Computed values

tantalum oxynitride [C2/m]; r2SCAN; cohesive energy with spin-orbit coupling 7.18 eV/atom
VTaO5 [P2_1/c]; r2SCAN; cohesive energy with spin-orbit coupling 6.60 eV/atom
M'-lutetium tantalate [P2/c]; r2SCAN; cohesive energy with spin-orbit coupling 7.36 eV/atom
ordered Hf0.75Ti0.25O2 [P-1]; r2SCAN; cohesive energy with spin-orbit coupling 7.44 eV/atom